{"formula": "AcPt₂In", "sg": "No. 194", "case": "neutral platinum vacancy, Pt-rich", "xc": "DFT-r2SCAN", "energy of formation [eV]": 1.27}